Computed values

r2SCAN+rVV10 predicts that the (11-20) surface of CoNi2Cu5 (space group R3m) (6.2 Å film) has a magnetic moment per atom of 0.42 μB per atom.
DFT (LDA) predicts that an atomically thin sheet of monoclinic VMoSe₂Te₂ (space group Pm) (1-layer-thick film) has a magnetic moment per atom of 0.06 μB per atom.
mTASK predicts that cubic MnRb₂I₆ (space group Fm3̄m) has a magnetic moment per atom of 0.33 μB per atom.
hybrid DFT (HSE06) gives FeNi5 (space group P4/mmm) a magnetic moment per atom of 1.14 μB per atom.
DFT-PBEsol predicts that the hexagonal NiCsBr₃ (112̄0) surface (space group P6₃/mmc) (7.4 Å thick) has a magnetic moment per atom of 0.40 μB per atom.
hybrid DFT (HSE06) predicts that the (11-20) surface of Co2AgAl (space group P3m1) (8.1 Å film) has a magnetic moment per atom of 0.96 μB per atom.
hybrid DFT (HSE06) gives the (100) surface of TlNiO3 (space group Pnma) (8.0 Å film) a magnetic moment per atom of 0.20 μB per atom.
TASK predicts that the tetragonal CrBaS₂ (001) surface (space group P4/nmm) (9.0 Å thick) has a magnetic moment per atom of 1.00 μB per atom.
DFT-PBEsol predicts that the monoclinic CuCa₂F₈ (100) surface (space group C2/m) (8.9 Å thick) has a magnetic moment per atom of 0.09 μB per atom.
HSE12 gives the (11-20) surface of Fe3Ga2 (space group R-3m) (8.1 Å film) (remark: doubtful: the cells may be in different spin or electronic states, so their differences needn't come from the stated change) a magnetic moment per atom of 1.70 μB per atom.
DFT-PBEsol gives the (10-10) surface of MnGe (space group P6/mmm) (15.9 Å film) a magnetic moment per atom of 0.94 μB per atom.
DFT-PBEsol predicts that monoclinic Pt₂NiCo₈ (space group Cm) has a magnetic moment per atom of 1.35 μB per atom.